Relaxed structures from a DFT study of CH3CH(CH3)NCHCHNC(CH2)CH3 adsorbed on Al-terminated NiAl(100)

They can include metastable forms and reference structures, such as a clean host or a free molecule. Learned potentials proposed many of the starting structures, and made any amorphous part.

A slab (Al72C8H14N2Ni54), relaxed in rev-vdW-DF2 with the first 72 atoms held:
150
Lattice="12.2214 0 0 0 12.2214 0 0 0 27.5" pbc="T T F"
Al 2.037 0 6
Al 6.111 0 6
Al 10.184 0 6
Al 0 2.037 6
Al 4.074 2.037 6
Al 8.148 2.037 6
Al 2.037 4.074 6
Al 6.111 4.074 6
Al 10.184 4.074 6
Al 0 6.111 6
Al 4.074 6.111 6
Al 8.148 6.111 6
Al 2.037 8.148 6
Al 6.111 8.148 6
Al 10.184 8.148 6
Al 0 10.184 6
Al 4.074 10.184 6
Al 8.148 10.184 6
Ni 0 0 7.44
Ni 4.074 0 7.44
Ni 8.148 0 7.44
Ni 2.037 2.037 7.44
Ni 6.111 2.037 7.44
Ni 10.184 2.037 7.44
Ni 0 4.074 7.44
Ni 4.074 4.074 7.44
Ni 8.148 4.074 7.44
Ni 2.037 6.111 7.44
Ni 6.111 6.111 7.44
Ni 10.184 6.111 7.44
Ni 0 8.148 7.44
Ni 4.074 8.148 7.44
Ni 8.148 8.148 7.44
Ni 2.037 10.184 7.44
Ni 6.111 10.184 7.44
Ni 10.184 10.184 7.44
Al 2.037 0 8.881
Al 6.111 0 8.881
Al 10.184 0 8.881
Al 0 2.037 8.881
Al 4.074 2.037 8.881
Al 8.148 2.037 8.881
Al 2.037 4.074 8.881
Al 6.111 4.074 8.881
Al 10.184 4.074 8.881
Al 0 6.111 8.881
Al 4.074 6.111 8.881
Al 8.148 6.111 8.881
Al 2.037 8.148 8.881
Al 6.111 8.148 8.881
Al 10.184 8.148 8.881
Al 0 10.184 8.881
Al 4.074 10.184 8.881
Al 8.148 10.184 8.881
Ni 0 0 10.321
Ni 4.074 0 10.321
Ni 8.148 0 10.321
Ni 2.037 2.037 10.321
Ni 6.111 2.037 10.321
Ni 10.184 2.037 10.321
Ni 0 4.074 10.321
Ni 4.074 4.074 10.321
Ni 8.148 4.074 10.321
Ni 2.037 6.111 10.321
Ni 6.111 6.111 10.321
Ni 10.184 6.111 10.321
Ni 0 8.148 10.321
Ni 4.074 8.148 10.321
Ni 8.148 8.148 10.321
Ni 2.037 10.184 10.321
Ni 6.111 10.184 10.321
Ni 10.184 10.184 10.321
Al 10.19 4.054 11.747
Al 4.064 10.205 11.742
Al 2.033 0 11.771
Al 6.109 0.021 11.771
Al 8.146 2.011 11.771
Al 12.219 2.037 11.75
Al 4.069 2.061 11.79
Al 2.049 4.08 11.785
Al 6.113 4.11 11.793
Al 0.026 6.107 11.781
Al 4.109 6.088 11.791
Al 8.133 6.111 11.792
Al 2.023 8.145 11.765
Al 6.129 8.145 11.775
Al 10.194 8.144 11.782
Al 8.153 10.193 11.778
Al 12.192 10.171 11.789
Al 10.157 12.198 11.78
Ni 4.075 8.133 13.08
Ni 12.189 0.026 13.152
Ni 10.184 2.01 13.228
Ni 6.122 2.083 13.223
Ni 8.192 4.03 13.195
Ni 12.204 4.027 13.209
Ni 10.232 6.035 13.21
Ni 8.127 8.167 13.245
Ni 2.023 10.159 13.245
Ni 6.1 10.181 13.191
Ni 4.03 0.046 13.296
Ni 2 2.031 13.257
Ni 4.079 4.121 13.332
Ni 2.116 6.145 13.266
Ni 0.056 8.136 13.312
Ni 10.103 10.164 13.361
Ni 8.154 12.208 13.351
Ni 6.1 6.313 13.48
Al 10.214 8.065 14.546
Al 4.056 10.191 14.501
Al 6.074 0.025 14.565
Al 8.144 2.048 14.643
Al 12.202 2.01 14.64
Al 4.068 2.076 14.634
Al 10.196 4.039 14.634
Al 1.996 4.079 14.605
Al 6.173 4.114 14.598
Al 0.057 6.064 14.621
Al 8.202 6.083 14.583
Al 12.203 10.225 14.614
Al 1.964 12.205 14.624
Al 10.219 0.009 14.654
Al 2.091 8.173 14.691
Al 8.06 10.168 14.686
Al 4.091 6.117 14.782
Al 6.024 8.346 14.895
N 4.475 9.12 16.09
N 7.258 9.356 16.315
C 3.243 8.27 16.44
C 3.723 6.825 16.643
H 8.856 8.042 16.579
C 5.036 9.991 17.046
H 2.899 6.223 17.067
C 6.371 10.196 17.072
C 8.187 8.625 17.25
H 4.566 6.777 17.36
H 9.553 10.321 17.423
H 6.908 6.881 17.505
H 2.16 9.875 17.479
C 2.505 8.838 17.644
H 4.374 10.591 17.678
H 6.804 10.944 17.74
H 1.612 8.226 17.842
C 7.442 7.621 18.122
C 9.072 9.564 18.065
H 3.128 8.818 18.559
H 9.87 8.984 18.552
H 8.154 7.076 18.761
H 6.709 8.124 18.771
H 8.51 10.082 18.856

A slab (Al72C8H14N2Ni54), relaxed in rev-vdW-DF2 with the first 72 atoms held:
150
Lattice="12.2214 0 0 0 12.2214 0 0 0 27.5" pbc="T T F"
Al 2.037 0 6
Al 6.111 0 6
Al 10.184 0 6
Al 0 2.037 6
Al 4.074 2.037 6
Al 8.148 2.037 6
Al 2.037 4.074 6
Al 6.111 4.074 6
Al 10.184 4.074 6
Al 0 6.111 6
Al 4.074 6.111 6
Al 8.148 6.111 6
Al 2.037 8.148 6
Al 6.111 8.148 6
Al 10.184 8.148 6
Al 0 10.184 6
Al 4.074 10.184 6
Al 8.148 10.184 6
Ni 0 0 7.44
Ni 4.074 0 7.44
Ni 8.148 0 7.44
Ni 2.037 2.037 7.44
Ni 6.111 2.037 7.44
Ni 10.184 2.037 7.44
Ni 0 4.074 7.44
Ni 4.074 4.074 7.44
Ni 8.148 4.074 7.44
Ni 2.037 6.111 7.44
Ni 6.111 6.111 7.44
Ni 10.184 6.111 7.44
Ni 0 8.148 7.44
Ni 4.074 8.148 7.44
Ni 8.148 8.148 7.44
Ni 2.037 10.184 7.44
Ni 6.111 10.184 7.44
Ni 10.184 10.184 7.44
Al 2.037 0 8.881
Al 6.111 0 8.881
Al 10.184 0 8.881
Al 0 2.037 8.881
Al 4.074 2.037 8.881
Al 8.148 2.037 8.881
Al 2.037 4.074 8.881
Al 6.111 4.074 8.881
Al 10.184 4.074 8.881
Al 0 6.111 8.881
Al 4.074 6.111 8.881
Al 8.148 6.111 8.881
Al 2.037 8.148 8.881
Al 6.111 8.148 8.881
Al 10.184 8.148 8.881
Al 0 10.184 8.881
Al 4.074 10.184 8.881
Al 8.148 10.184 8.881
Ni 0 0 10.321
Ni 4.074 0 10.321
Ni 8.148 0 10.321
Ni 2.037 2.037 10.321
Ni 6.111 2.037 10.321
Ni 10.184 2.037 10.321
Ni 0 4.074 10.321
Ni 4.074 4.074 10.321
Ni 8.148 4.074 10.321
Ni 2.037 6.111 10.321
Ni 6.111 6.111 10.321
Ni 10.184 6.111 10.321
Ni 0 8.148 10.321
Ni 4.074 8.148 10.321
Ni 8.148 8.148 10.321
Ni 2.037 10.184 10.321
Ni 6.111 10.184 10.321
Ni 10.184 10.184 10.321
Al -0.001 2.036 11.743
Al 4.047 10.197 11.701
Al 2.032 0.005 11.773
Al 6.109 0.036 11.771
Al 8.13 2.031 11.789
Al 4.082 2.069 11.801
Al 2.055 4.085 11.783
Al 6.116 4.082 11.819
Al 10.181 4.066 11.752
Al 0.028 6.113 11.776
Al 4.114 6.075 11.796
Al 8.136 6.101 11.806
Al 2.021 8.145 11.764
Al 6.134 8.124 11.761
Al 10.196 8.138 11.783
Al 8.156 10.188 11.754
Al 12.194 10.179 11.777
Al 10.162 12.21 11.776
Ni 4.088 8.121 13.076
Ni 6.077 10.178 13.096
Ni 12.197 0.036 13.205
Ni 1.996 2.037 13.229
Ni 10.197 2.027 13.192
Ni 8.185 4.049 13.248
Ni 12.209 4.045 13.192
Ni 10.249 6.061 13.217
Ni 8.134 8.156 13.23
Ni 1.977 10.173 13.227
Ni 4.079 0.042 13.251
Ni 2.111 6.159 13.266
Ni 0.036 8.138 13.312
Ni 10.151 10.165 13.283
Ni 8.102 12.217 13.304
Ni 6.112 2.016 13.38
Ni 4.082 4.104 13.351
Ni 6.128 6.31 13.504
Al 4.022 10.173 14.39
Al 10.178 0.019 14.624
Al 12.201 2.036 14.626
Al 10.21 4.048 14.631
Al 1.997 4.082 14.602
Al 6.167 4.118 14.618
Al 0.064 6.074 14.623
Al 8.225 6.125 14.644
Al 10.201 8.091 14.594
Al 8.132 10.181 14.569
Al 12.187 10.227 14.629
Al 2.014 12.214 14.626
Al 4.022 2.043 14.66
Al 8.191 2.023 14.656
Al 2.093 8.197 14.678
Al 6.061 12.108 14.678
Al 4.094 6.134 14.768
Al 6.048 8.4 14.847
N 4.503 9.084 16.153
N 7.148 9.691 16.154
C 3.247 8.32 16.459
C 6.181 10.741 16.534
C 3.671 6.851 16.618
C 4.867 10.225 16.779
H 8.589 8.382 16.856
H 2.803 6.276 16.986
C 7.897 9.114 17.322
H 9.369 10.73 17.333
H 6.532 11.452 17.293
H 4.481 6.741 17.366
H 4.16 10.77 17.414
H 2.131 9.917 17.478
C 2.51 8.895 17.656
H 6.474 7.527 17.783
H 1.638 8.264 17.88
C 8.75 10.157 18.043
C 7.003 8.347 18.291
H 3.154 8.913 18.559
H 8.137 10.866 18.62
H 6.254 9.004 18.761
H 9.428 9.656 18.75
H 7.615 7.909 19.093

A slab (Al72C8H14N2Ni54), relaxed in rev-vdW-DF2 with the first 72 atoms held:
150
Lattice="12.2214 0 0 0 12.2214 0 0 0 27.5" pbc="T T F"
Al 2.037 0 6
Al 6.111 0 6
Al 10.184 0 6
Al 0 2.037 6
Al 4.074 2.037 6
Al 8.148 2.037 6
Al 2.037 4.074 6
Al 6.111 4.074 6
Al 10.184 4.074 6
Al 0 6.111 6
Al 4.074 6.111 6
Al 8.148 6.111 6
Al 2.037 8.148 6
Al 6.111 8.148 6
Al 10.184 8.148 6
Al 0 10.184 6
Al 4.074 10.184 6
Al 8.148 10.184 6
Ni 0 0 7.44
Ni 4.074 0 7.44
Ni 8.148 0 7.44
Ni 2.037 2.037 7.44
Ni 6.111 2.037 7.44
Ni 10.184 2.037 7.44
Ni 0 4.074 7.44
Ni 4.074 4.074 7.44
Ni 8.148 4.074 7.44
Ni 2.037 6.111 7.44
Ni 6.111 6.111 7.44
Ni 10.184 6.111 7.44
Ni 0 8.148 7.44
Ni 4.074 8.148 7.44
Ni 8.148 8.148 7.44
Ni 2.037 10.184 7.44
Ni 6.111 10.184 7.44
Ni 10.184 10.184 7.44
Al 2.037 0 8.881
Al 6.111 0 8.881
Al 10.184 0 8.881
Al 0 2.037 8.881
Al 4.074 2.037 8.881
Al 8.148 2.037 8.881
Al 2.037 4.074 8.881
Al 6.111 4.074 8.881
Al 10.184 4.074 8.881
Al 0 6.111 8.881
Al 4.074 6.111 8.881
Al 8.148 6.111 8.881
Al 2.037 8.148 8.881
Al 6.111 8.148 8.881
Al 10.184 8.148 8.881
Al 0 10.184 8.881
Al 4.074 10.184 8.881
Al 8.148 10.184 8.881
Ni 0 0 10.321
Ni 4.074 0 10.321
Ni 8.148 0 10.321
Ni 2.037 2.037 10.321
Ni 6.111 2.037 10.321
Ni 10.184 2.037 10.321
Ni 0 4.074 10.321
Ni 4.074 4.074 10.321
Ni 8.148 4.074 10.321
Ni 2.037 6.111 10.321
Ni 6.111 6.111 10.321
Ni 10.184 6.111 10.321
Ni 0 8.148 10.321
Ni 4.074 8.148 10.321
Ni 8.148 8.148 10.321
Ni 2.037 10.184 10.321
Ni 6.111 10.184 10.321
Ni 10.184 10.184 10.321
Al 6.137 0.001 11.744
Al 4.085 10.21 11.714
Al 2.019 0.016 11.766
Al 10.211 0.002 11.764
Al 0.012 2.028 11.777
Al 8.149 2.031 11.765
Al 4.078 2.088 11.79
Al 2.063 4.078 11.815
Al 6.095 4.078 11.799
Al 10.188 4.072 11.755
Al 4.066 6.076 11.792
Al 8.145 6.125 11.786
Al 12.219 6.115 11.785
Al 1.99 8.129 11.756
Al 6.13 8.137 11.762
Al 10.164 8.132 11.797
Al 8.146 10.157 11.788
Al 12.209 10.175 11.774
Ni 4.074 0.055 13.109
Ni 12.208 4.058 13.144
Ni 4.029 8.191 13.067
Ni 8.222 0.002 13.184
Ni 8.183 4.051 13.159
Ni 6.091 6.141 13.235
Ni 2.046 10.175 13.172
Ni 10.18 10.168 13.197
Ni 0.005 0.015 13.28
Ni 2.091 2.023 13.317
Ni 10.191 2.029 13.296
Ni 6.093 2.05 13.287
Ni 2.062 6.144 13.33
Ni 10.157 6.108 13.279
Ni 12.204 8.109 13.335
Ni 6.132 10.113 13.285
Ni 8.066 8.117 13.43
Ni 4.083 4.017 13.485
Al 4.097 10.312 14.481
Al 6.179 12.198 14.48
Al 8.139 2.036 14.615
Al 0.028 2.078 14.624
Al 10.195 4.069 14.62
Al 8.107 6.032 14.649
Al 12.212 6.042 14.634
Al 2.092 8.198 14.645
Al 10.161 8.159 14.643
Al 0.001 10.173 14.593
Al 2.017 12.184 14.649
Al 10.202 12.183 14.643
Al 1.967 4.076 14.671
Al 6.195 4.088 14.653
Al 4.103 6.146 14.653
Al 5.894 8.138 14.662
Al 8.168 10.218 14.654
Al 4.111 1.901 14.81
N 4.6 7.469 16.125
N 3.539 10.603 16.316
C 3.281 8.126 16.448
C 2.907 11.939 16.527
C 3.934 0.889 16.607
H 6.216 6.457 16.942
C 3.11 9.514 16.916
H 4.914 0.526 16.973
H 2.742 7.468 17.145
H 3.586 1.603 17.374
C 5.327 6.979 17.35
H 4.134 5.156 17.51
H 6.402 8.859 17.624
H 1.093 11.264 17.576
H 2.378 9.621 17.727
C 1.934 11.969 17.695
H 1.498 0.754 17.768
C 4.539 5.949 18.16
C 5.814 8.137 18.216
H 3.707 6.403 18.718
H 4.97 8.679 18.672
H 2.438 11.753 18.659
H 5.207 5.472 18.892
H 6.454 7.761 19.027

A slab (Al72C8H14N2Ni54), relaxed in rev-vdW-DF2 with the first 72 atoms held:
150
Lattice="12.2214 0 0 0 12.2214 0 0 0 27.5" pbc="T T F"
Al 2.037 0 6
Al 6.111 0 6
Al 10.184 0 6
Al 0 2.037 6
Al 4.074 2.037 6
Al 8.148 2.037 6
Al 2.037 4.074 6
Al 6.111 4.074 6
Al 10.184 4.074 6
Al 0 6.111 6
Al 4.074 6.111 6
Al 8.148 6.111 6
Al 2.037 8.148 6
Al 6.111 8.148 6
Al 10.184 8.148 6
Al 0 10.184 6
Al 4.074 10.184 6
Al 8.148 10.184 6
Ni 0 0 7.44
Ni 4.074 0 7.44
Ni 8.148 0 7.44
Ni 2.037 2.037 7.44
Ni 6.111 2.037 7.44
Ni 10.184 2.037 7.44
Ni 0 4.074 7.44
Ni 4.074 4.074 7.44
Ni 8.148 4.074 7.44
Ni 2.037 6.111 7.44
Ni 6.111 6.111 7.44
Ni 10.184 6.111 7.44
Ni 0 8.148 7.44
Ni 4.074 8.148 7.44
Ni 8.148 8.148 7.44
Ni 2.037 10.184 7.44
Ni 6.111 10.184 7.44
Ni 10.184 10.184 7.44
Al 2.037 0 8.881
Al 6.111 0 8.881
Al 10.184 0 8.881
Al 0 2.037 8.881
Al 4.074 2.037 8.881
Al 8.148 2.037 8.881
Al 2.037 4.074 8.881
Al 6.111 4.074 8.881
Al 10.184 4.074 8.881
Al 0 6.111 8.881
Al 4.074 6.111 8.881
Al 8.148 6.111 8.881
Al 2.037 8.148 8.881
Al 6.111 8.148 8.881
Al 10.184 8.148 8.881
Al 0 10.184 8.881
Al 4.074 10.184 8.881
Al 8.148 10.184 8.881
Ni 0 0 10.321
Ni 4.074 0 10.321
Ni 8.148 0 10.321
Ni 2.037 2.037 10.321
Ni 6.111 2.037 10.321
Ni 10.184 2.037 10.321
Ni 0 4.074 10.321
Ni 4.074 4.074 10.321
Ni 8.148 4.074 10.321
Ni 2.037 6.111 10.321
Ni 6.111 6.111 10.321
Ni 10.184 6.111 10.321
Ni 0 8.148 10.321
Ni 4.074 8.148 10.321
Ni 8.148 8.148 10.321
Ni 2.037 10.184 10.321
Ni 6.111 10.184 10.321
Ni 10.184 10.184 10.321
Al 12.219 6.112 11.745
Al 2.025 8.151 11.742
Al 2.058 -0.001 11.773
Al 10.19 -0.001 11.767
Al 0.017 2.045 11.779
Al 4.057 2.025 11.771
Al 8.158 2.037 11.769
Al 2.043 4.06 11.776
Al 6.111 4.078 11.773
Al 10.183 4.081 11.764
Al 4.075 6.097 11.774
Al 8.133 6.131 11.788
Al 6.107 8.146 11.792
Al 10.168 8.166 11.769
Al 4.084 10.186 11.794
Al 8.152 10.179 11.789
Al 12.21 10.182 11.769
Al 6.109 12.205 11.765
Ni 6.101 2.015 13.149
Ni 10.195 2.08 13.249
Ni 4.099 4.021 13.24
Ni 0.01 4.107 13.243
Ni 1.996 6.13 13.176
Ni 10.207 6.141 13.154
Ni 4.004 8.118 13.217
Ni 12.216 8.149 13.212
Ni 2.022 10.136 13.239
Ni 0.028 12.21 13.179
Ni 8.138 12.216 13.235
Ni 4.117 0.024 13.315
Ni 2.075 2.039 13.348
Ni 8.121 4.075 13.253
Ni 6.094 6.06 13.297
Ni 8.139 8.197 13.34
Ni 6.165 10.226 13.301
Ni 10.17 10.166 13.302
Al 10.23 0.026 14.551
Al 12.219 2.038 14.61
Al 8.19 2.071 14.627
Al 2.049 4.133 14.604
Al 10.185 4.146 14.6
Al 4.022 6.071 14.611
Al 8.18 6.114 14.621
Al 12.208 6.129 14.628
Al 2.01 8.122 14.63
Al 6.033 8.116 14.577
Al 10.213 8.106 14.624
Al 4.089 10.165 14.621
Al 12.211 10.191 14.632
Al 2.025 12.162 14.574
Al 6.13 0.062 14.693
Al 4.083 2.04 14.732
Al 6.112 4.038 14.711
Al 8.177 10.205 14.762
N 6.974 0.523 16.43
C 7.266 1.962 16.465
N 4.723 2.22 16.455
C 6.015 2.906 16.453
H 6.607 10.083 16.738
C 7.647 10.451 16.76
H 2.045 2.171 17.076
C 7.726 11.879 17.08
H 2.695 0.522 17.304
H 7.918 2.223 17.308
H 6.077 3.572 17.336
H 8.24 9.829 17.441
H 9.569 0.694 17.523
C 2.694 1.55 17.711
C 4.11 2.104 17.783
C 8.782 0.117 18.044
H 4.045 3.134 18.206
H 5.005 0.221 18.42
H 9.255 11.485 18.542
H 2.246 1.507 18.715
H 8.354 0.785 18.809
C 4.946 1.267 18.761
H 5.968 1.66 18.856
H 4.484 1.283 19.76
